{"compound": "Cs₂MoF₅", "space_group": "P4/mmm", "method": "PET-OMat-S (machine-learned potential)", "remark": "not the ground state", "elastic constant C44 [GPa]": 6.56, "Poisson's ratio (Hill average)": 0.283, "longitudinal speed of sound in a polycrystal [km/s]": 2.913, "transverse speed of sound in a polycrystal [km/s]": 1.603, "elastic Debye temperature [K]": 182.9}
{"compound": "HfNbCSn", "space_group": "P6₃mc", "method": "MACE-MPA-0 (machine-learned potential)", "elastic constant C44 [GPa]": 99.42, "Poisson's ratio (Hill average)": 0.276, "longitudinal speed of sound in a polycrystal [km/s]": 5.511, "transverse speed of sound in a polycrystal [km/s]": 3.064, "elastic Debye temperature [K]": 396.6}
{"compound": "Al5P4Sb", "space_group": "I-4", "method": "PET-OMAD-S (machine-learned potential)", "elastic constant C44 [GPa]": 51.30, "Poisson's ratio (Hill average)": 0.276, "Vickers hardness (empirical estimate) [GPa]": 5.965, "longitudinal speed of sound in a polycrystal [km/s]": 6.649, "transverse speed of sound in a polycrystal [km/s]": 3.699, "elastic Debye temperature [K]": 438.4}
{"compound": "KHI2", "space_group": "R-3m", "method": "optPBE-vdW", "elastic constant C44 [GPa]": -0.61}
{"compound": "Ga₂Te₅", "space_group": "I4/m", "method": "PET-OMAD-S (machine-learned potential)", "elastic constant C44 [GPa]": 21.56, "Poisson's ratio (Hill average)": 0.123, "longitudinal speed of sound in a polycrystal [km/s]": 2.928, "transverse speed of sound in a polycrystal [km/s]": 1.919, "elastic Debye temperature [K]": 201.5}
{"compound": "HfTiMoPt", "space_group": "P4mm", "method": "PET-OMat-S (machine-learned potential)", "elastic constant C44 [GPa]": 47.84, "Poisson's ratio (Hill average)": 0.355, "longitudinal speed of sound in a polycrystal [km/s]": 4.419, "transverse speed of sound in a polycrystal [km/s]": 2.095, "elastic Debye temperature [K]": 272.8}
{"compound": "Cu₄ZrS₄", "space_group": "I-42m", "method": "MACE-MPA-0 (machine-learned potential)", "elastic constant C44 [GPa]": 33.89, "Poisson's ratio (Hill average)": 0.280, "longitudinal speed of sound in a polycrystal [km/s]": 4.993, "transverse speed of sound in a polycrystal [km/s]": 2.761, "elastic Debye temperature [K]": 345.2}
{"compound": "AgPdAu₆", "space_group": "I4/mmm", "method": "PET-MAD-S 1.6 (machine-learned potential)", "elastic constant C44 [GPa]": 33.06, "Poisson's ratio (Hill average)": 0.402, "longitudinal speed of sound in a polycrystal [km/s]": 2.990, "transverse speed of sound in a polycrystal [km/s]": 1.212, "elastic Debye temperature [K]": 157.7}
{"compound": "Ga₅N₂PAs₂", "space_group": "R3m", "method": "PET-OMAD-S (machine-learned potential)", "elastic constant C44 [GPa]": 39.71, "Poisson's ratio (Hill average)": 0.308, "Vickers hardness (empirical estimate) [GPa]": 6.062, "longitudinal speed of sound in a polycrystal [km/s]": 5.202, "transverse speed of sound in a polycrystal [km/s]": 2.741, "elastic Debye temperature [K]": 352.6}
{"compound": "Be₂CuGaTe₄", "space_group": "I-42m", "method": "PET-OMat-S (machine-learned potential)", "elastic constant C44 [GPa]": 39.69, "Poisson's ratio (Hill average)": 0.250, "longitudinal speed of sound in a polycrystal [km/s]": 4.155, "transverse speed of sound in a polycrystal [km/s]": 2.399, "elastic Debye temperature [K]": 270.0}
{"compound": "KN₃", "space_group": "P4/mmm", "method": "PET-OMat-S (machine-learned potential)", "elastic constant C44 [GPa]": 2.36, "Poisson's ratio (Hill average)": 0.335}
{"compound": "ordered Be₂Ge₀.₅Sn₀.₅", "space_group": "R-3m", "method": "PET-OMAD-S (machine-learned potential)", "elastic constant C44 [GPa]": 20.28, "Poisson's ratio (Hill average)": 0.392, "longitudinal speed of sound in a polycrystal [km/s]": 5.052, "transverse speed of sound in a polycrystal [km/s]": 2.133, "elastic Debye temperature [K]": 296.1}